First-principles data

Crystal & Space group & System & Method & Remark & Result \\
\hline
HfZrO4 & Pc & Al on Hf's site next to interstitial H, polar orthorhombic phase, Hf and Zr in alternate (001) planes, charge -1, spin 1/2, about C1 symmetry, nucleus: Al with 6 O at 1.88 to 2.04 Å, part of the defect, 3.96 Å from the atom with the most spin & r²SCAN on HSE06 geometries & this charge is never the stable one; the isotropic part lacks core polarization & isotropic ²⁷Al hyperfine coupling a 0.24 MHz; axial ²⁷Al hyperfine coupling b (A∥ = a + 2b) 0.16 MHz \\
h-BN & P63/mmc & C on B's site next to a vacancy of N, at the measured lattice, charge +1, spin 1/2, about C2v symmetry, nucleus: B with 3 N at 1.44 to 1.45 Å, 5.16 Å from the atom with the most spin, mean of 2 alike & DD-PBE0 on HSE06 geometries & - & isotropic ¹¹B hyperfine coupling a 7.52 MHz; axial ¹¹B hyperfine coupling b (A∥ = a + 2b) 0.98 MHz; quadrupole coupling eQVzz/h of ¹¹B 3.75 MHz; net spin on the atom (in its Voronoi cell) 0.006 electrons \\
substitutional nitrogen (N_O) near the interface in an amorphous Al$_2$O$_3$-on-InGaZn$_4$O$_7$ stack, both layers amorphous & - & 2.3 Å into the amorphous Al2O3 from interface 1, at a site bonded to 4 Al & HISS & one site in one model; a metastable level in HSE06; includes a wider rearrangement of the stack; not converged with the cell's size; its depth differs with its charge; the same calculation in HSE06 missed its lab check & transition level above valence band of amorphous InGaZn4O7 (+3/+2) 2.78 eV; transition level above valence band of amorphous InGaZn4O7 (+2/+1) 2.15 eV \\
VC & Fm$\bar{3}$m & oxygen diffusing interstitially, at rest O takes a site of C and pushes that atom out, under 1 bar of O2, as if the solution stayed dilute and no compound formed & r²SCAN+rVV10 + harmonic transition-state theory on rescaled r²SCAN geometries and vibrations & not checked against measurements; run without spin, though r2SCAN would give the crystal moments; a lower path may have been missed & log10 of the permeability in atoms/(m s) (100 °C) -37.6; log10 of the permeability in atoms/(m s) (400 °C) -12.9; log10 of the permeability in atoms/(m s) (800 °C) -1.3 \\
slab of GaN(0001) passivated with NH$_2$ on ¾ of its uppermost Ga atoms and NH$_3$ on the remaining ¼, at an added HCl coverage of 7.6 per nm² & - & 1.05 nm² cell & r²SCAN+rVV10 & a rebuilt layer, which a real surface needn't reach; the polar slab has an unscreened field & shift of the vacuum level from the unmodified surface (against the potential deep in the slab) 0.54 eV \\
2H-WSe$_2$ (P63/mmc) with a substitutional Hf_W density of 6.7×10²⁰ cm⁻³ (4.17% of the W sublattice) & - & bulk layered crystal, periodic array of neutral dopants, at the undoped r2SCAN+rVV10 lattice, no spin-orbit coupling & r²SCAN on r²SCAN+rVV10 geometries & not checked against measurements & Fermi level below the valence band edge (undoped host with as many holes in rigid bands) 0.391 eV; density of states at the Fermi level (undoped host with as many holes in rigid bands) 8.7e+21 per eV per cm³ \\
hydroxylated rutile SnO2(110), with 4.7 terminal OH and 4.7 bridging OH per nm² & - & ordered monolayer of the silanetriol C10H7F17O3Si (O-H* + R-Si(OH)3 → O-Si(OH)2R* + H2O, R = 1H,1H,2H,2H-perfluorodecyl) & BEEF-vdW on rev-vdW-DF2 geometries & this kind of calculation missed its lab check; sensitive to the slab's thickness; the silanes aren't cross-linked & packing density with the lowest energy per molecule (out of 2.33 and 3.11) 3.11 molecules/nm² \\
freestanding (001)-oriented monoclinic ZrO$_2$ (P21/c) thin film with a thickness of 6 cation layers & - & with 3 H2O taken up on each face per 27 Å² cell & HSE06 on r²SCAN+rVV10 geometries & not checked against measurements; sensitive to the arrangement of H; the k-mesh can miss a band edge & ionisation energy (mean of both faces) 6.93 eV; electron affinity (mean of both faces) 1.49 eV \\
aqueous-phase scission of the tin–oxygen bond in Sn(OH)$_3$-OSn(OH)$_3$ (a molecular model for SnO$_2$) by the HF$_2$⁻ ion & - & 4 further explicit waters, etchant at 1 mol/L, a path on which the metal first binds the new group & ωB97M-V/SMD//B3LYP-D4 & this method missed its lab check; includes the metal's uptake of water; the metal may hold too few waters; forms with a further bridge, which can be much lower, were left out & electronic energy of the reactant complex relative to the separated reactants -185.9 kJ/mol; electronic energy of the first transition state relative to the separated reactants (Sn-F forms and H transfer) -146.7 kJ/mol; electronic energy of the first intermediate relative to the separated reactants (with the bond whole and a new group other than water on the metal) -212.4 kJ/mol; electronic energy of the second transition state relative to the separated reactants (Sn-F forms and H transfer) -179.1 kJ/mol; electronic energy of the second intermediate relative to the separated reactants (with the bond whole and a new group other than water on the metal) -243.8 kJ/mol; electronic energy of the third transition state relative to the separated reactants (Sn-O breaks) -189.6 kJ/mol \\
gas-phase conversion of TaH$_3$F$_2$ to TaH$_4$F via protonolysis by H$_2$ with release of HF & - & - & collision-limit rate theory on ωB97M-V//ωB97X-D3(BJ) & this method missed its lab check on rates; no saddle was found, and the real rate may be far lower & log10 of an upper bound on the rate constant in cm³ molecule⁻¹ s⁻¹ (100 °C, high-pressure limit) -38.0; log10 of an upper bound on the rate constant in cm³ molecule⁻¹ s⁻¹ (200 °C, high-pressure limit) -31.5; log10 of an upper bound on the rate constant in cm³ molecule⁻¹ s⁻¹ (300 °C, high-pressure limit) -27.3; log10 of an upper bound on the rate constant in cm³ molecule⁻¹ s⁻¹ (400 °C, high-pressure limit) -24.3 \\
Ge(100)-(2×1), with one Cl on each dimer atom, after adsorbing 1.6 O per nm² & - & 1.28 nm² cell & RPBE//r²SCAN+rVV10 & a rebuilt layer, which a real surface needn't reach; r2SCAN+rVV10 missed its lab check on level shifts & shift of the vacuum level from the unmodified surface (against the potential deep in the slab) 0.10 eV \\
hydroxylated monoclinic HfO2(-111), with 2.3 terminal OH and 2.3 bridging OH per nm² & - & reaction O-H* + ZrI4 → O-ZrI3* + HI (first ligand exchange), 1.31 nm² cell & rev-vdW-DF2//r²SCAN+rVV10 & not checked against measurements & reaction energy (from the separated reactants to the separated products, at the best site found) -1.69 eV \\
GaP & - & Ta$_{Ga}$ center, in its lowest form at each charge & DFT-HSE06 & the spin is unsure; not checked against measurements & change in formation energy at a hydrostatic volume change of -1.5% (charge -1, Fermi level at the valence band top) 49 meV; change in formation energy at a hydrostatic volume change of +1.5% (charge -1, Fermi level at the valence band top) -48 meV; change in formation energy at -2% biaxial strain in the (001) plane in the most favourable orientation (charge -1, Fermi level at the valence band top) -84 meV; change in formation energy at -1% strain under uniaxial stress along [110] in the most favourable orientation (charge -1, Fermi level at the valence band top) -59 meV; change in formation energy at +1% strain under uniaxial stress along [110] in the most favourable orientation (charge -1, Fermi level at the valence band top) -70 meV \\
Ru(0001) with a (2×2) O adlayer at quarter-monolayer coverage in hcp hollows & - & band of the skeletal bend at N bonded to two C and two Ru (mixed with the rock of CH3 bonded to N; symmetric Ru-N stretch of N bonded to two C and two Ru; the highest in wavenumber of 3 such; one mode per cell) at the reacting site after the step Ti(NMe2)4 → Ti(NMe2)3* + NMe2*, 1.0 nm² cell & r²SCAN+rVV10 & the product may have lower forms & share of the named motion in the band 49 % \\
P21/c monoclinic phase of HfO$_2$ with Ho dopants at 18.8% of cation sites and charge-neutralizing O vacancies at 4.69% of sites & - & stress-free, one quasi-random Hf26Ho6O61 cell & DFT (LDA) & not checked against measurements & mean optical permittivity 4.79 \\
GaF3(01-12) at its fivefold site & - & reaction Ga* + 3 F* + CH3SH(g) → Ga vacancy + GaF2(SCH3)(g) + HF(g) at a top Ga atom (originally bonded to 5 F), 2.01 nm² cell & HSE06-D3(BJ)//r²SCAN+rVV10 & r2SCAN+rVV10 missed its lab check on which materials etch & overall reaction energy per atom removed 3.88 eV \\
amorphous indium zinc oxide (2:1 In:Zn) with one O replaced by F & - & at an O site originally bonded to In at 2.05 Å, In at 2.11 Å, In at 2.13 Å, Fermi level at the conduction band minimum, against ½F2 and ½O2 & HISS & a learned potential made the glass; not checked against measurements; one site in one model; includes a lasting rearrangement of the glass & formation energy (charge +1) -0.95 eV \\
InGaZnO4 (R3m) with Hf on 4% of the Zn sites (4.9×10²⁰ cm⁻³) & - & crystal with Ga and Zn in separate layers, periodic array of neutral dopants, at the undoped r2SCAN lattice, no spin-orbit coupling & TASK on r²SCAN geometries & the same calculation in HSE06 missed its lab check & Fermi level above the valence band edge 3.678 eV; rise of the absorption edge 1.016 eV; optical effective mass of the electrons 0.418 m_e; unscreened plasma energy 1.80 eV \\
PtAl2 & Fm-3m & fluorite-type structure, in tension along [211], other stresses relaxed & RPBE & - & true tensile stress (at 1% tensile strain) 1.10 GPa; true tensile stress (at 2.5% tensile strain) 2.59 GPa; true tensile stress (at 5% tensile strain) 5.13 GPa; true tensile stress (at 6.2% tensile strain) 5.97 GPa \\
amorphous InGaZnO_x (In/Ga/Zn molar ratio 3/1/1) & - & Zn atom (neighbours O at 1.96, 1.99 and 2.04 Å; H at 1.60 Å; nearest metal In at 3.06 Å; 1.6 Å from the defect) at an O vacancy holding one H (charge -1; as H on metal; the missing O was bonded to 2 In and 2 Zn; nearest metals Zn at 1.7 Å, In at 2.2 Å, Zn at 2.3 Å, In at 2.6 Å and Zn at 3.7 Å) & DFT-r2SCAN & not checked against measurements; a learned potential made the glass; it may ionize in a larger cell; metals trap two of the electrons, and in HSE06 such forms are almost never as stable as charge +1; without the cell's charged background, about 0.2 eV higher per unit of positive charge; with the core hole its sign may differ & initial-state Zn 1s binding-energy shift (relative to its element's mean in the defect-free film) 0.17 eV; initial-state Zn 1s binding-energy shift (relative to the same atom without the defect) -0.06 eV \\
ZrSSe (S-Zr-Se from the bottom) on GaSe bilayer with the GaSe layer on AbbA and the ZrSSe layer on CaB sites & - & sites lettered from the bottom, anions in capitals, strained to a common lattice & DFT (LDA) & not checked against measurements & calculated band gap 0.5 eV \\
(101)-oriented α-cristobalite SiO$_2$ with a single-silanol surface concentration of 4.9 × 10¹⁴ cm⁻² & - & surface O atom (bonded to Si, and to Ge of the adsorbate; 0.3 Å below the adsorbate-free surface's top heavy atom) beside the adsorbed product of the step O-GeCl3* + Sb(SiMe3)3 → O-GeCl2(Sb(SiMe3)2)* + SiMe3Cl (earlier: GeCl4 binds at O-H and loses Cl as HCl), coverage 0.61 per nm² & r²SCAN+rVV10 & the product may have lower forms & bond length O-Si 1.62 Å; bond length O-Ge (to the adsorbate) 1.78 Å \\
aqueous cleavage of the Si-Si bond of SiF-Si at a corner of a ten-atom cage cut from silicon and capped with H, as on a (111) face (a cluster model of silicon) by acid hydrolysis with H3O⁺ & - & 3 further explicit waters, etchant at 1 mol/L, associative path & ωB97M-V/C-PCM//B3LYP-D4 & this method missed its lab check; in ωB97M-V/SMD it lies below a neighboring minimum, so is no barrier from that side; probably too high, as the hydronium must stay beside the bond & Gibbs energy of the third transition state relative to the separated reactants (2 H transfers, 25 °C) 188.8 kJ/mol \\
clean hexagonal La$_2$O$_3$(0001) & - & C atom (bonded to O and Mo; one of 4 alike) of intact adsorbed Mo(CO)6, coverage 0.83 per nm² & r²SCAN on r²SCAN+rVV10 geometries & a bond of the surface opens & Bader charge of C (ground state) 0.84 e; range of the initial-state C 1s shifts over the like atoms (highest less lowest) 0.36 eV \\
bare wurtzite ZnO(10$\bar{1}$0) surface & - & O atom (bonded to H and C, and to Zn of the surface; donating an H bond to O) of intact adsorbed MeOH, coverage 0.75 per nm² & r²SCAN on r²SCAN+rVV10 geometries & - & Bader charge of O (ground state) -1.24 e; Bader charge of O (with the core hole, counting its charge) -0.76 e; adsorbate's gain of Bader electrons with the core hole (which overstates the charge transfer) 0.22 \\
InGaZnO4 & P2/m & Si on Ga's site next to a vacancy of In, with its cations ordered, on the In site with 6 O neighbours at a mean 2.19 Å, net spin 2 μB at charge 0 and 1 μB at charge -1 & DFT-r2SCAN & one charge is never the lowest (negative U); the same atoms are lower as another defect & mass-weighted displacement ΔQ between the charge states (0/-1) 1.47 amu^½ Å; largest displacement of an atom between the charge states (0/-1) 0.08 Å \\
AlN & - & Hf$_{Al}$-Ca$_{Al}$, charge -1, spin 1/2, about C1 symmetry, nucleus: Al with 4 N at 1.80 to 1.91 Å, 5.44 Å from the atom with the most spin & DFT-HSE06 & the isotropic part lacks core polarization & principal ²⁷Al hyperfine value (smallest in size) 28.2 MHz; principal ²⁷Al hyperfine value (middle in size) 28.3 MHz; principal ²⁷Al hyperfine value (largest in size) 31.9 MHz \\
dissociation of adsorbed RhCl(CO)$_2$ into adsorbed Rh(CO)$_2$ and Cl on Al-precovered Rh(111) (11.9 Al atoms per nm²) & - & 1.01 nm² cell & harmonic transition-state theory on optB88-vdW//rev-vdW-DF2 & the same calculation in rev-vdW-DF2 missed its lab check on clean surfaces' barriers; a bond is so stretched that an adsorbate may be little more than its pieces; an adsorbed state may be short-lived; it may split as it lands; the search may have missed a lower arrangement of the layer; may be too fast, as any rise to the separated fragments isn't counted & log10 of the forward rate constant in s⁻¹ (200 °C) 11.8; log10 of the forward rate constant in s⁻¹ (300 °C) 11.9; log10 of the forward rate constant in s⁻¹ (400 °C) 12.0 \\
interstitial H in the near-interface region of the Al$_2$O$_3$/In-terminated InAs(001) system & - & 2.0 Å into the InAs from interface 2, the lower cation-terminated (001) face of InAs against Al2O3, bonded to 1 As at charge +1, bonded to 1 In at charge -1, Fermi level at the VBM of InAs, against H2 molecules & DFT-HSE06 & one site in one model; includes a wider rearrangement of the stack; not converged with the cell's size; not checked against measurements & formation energy (charge +1) -0.62 eV \\
first transition state in the aqueous cleavage of the Si-Si bond of SiHF-Si on an edge of a ten-atom cage cut from silicon and capped with H, as on a (100) face (a cluster model of silicon) by water (helped by H3PO4) & - & 3 further explicit waters, etchant at 1 mol/L, associative path; at this point: Si-O forms and H transfer & ωB97M-V/SMD//B3LYP-D4 & - & Si-Si Wiberg bond order (bond to the leaving group) 0.90; intrinsic atomic orbital charge on the central Si 0.82 e; intrinsic atomic orbital charge on the leaving Si -0.01 e; Si-O Wiberg bond order (forming bond) 0.41 \\
interstitial fluorine at the Σ3 (111)[1$\bar{1}$0] symmetric tilt GB in IrAl (CsCl structure type) & - & most stable site, one solute atom per 0.62 nm² & DFT-r2SCAN & - & Voronoi volume of the F solute 15.9 Å³ \\
substitutional Nb (Si site, 1.4 Å deep) in Si-terminated RhSi(011) (MnP prototype) & - & axes b < a < c & BEEF-vdW on rescaled rev-vdW-DF2 geometries & the same calculation in rev-vdW-DF2 missed its lab check on pure metals; a whole plane shifted sideways, so it may depend on the slab's size & substitution energy (Nb taken from solid Nb, Si returned to solid Si) 2.10 eV \\